{"formula": "ordered In₀.₇₅Ga₀.₂₅Sb", "sg": "I4̄2m", "xc": "DFT-HSE06", "remark": "doubtful: it includes the strain energy of another functional's geometry", "heat of formation [eV/atom]": -0.23}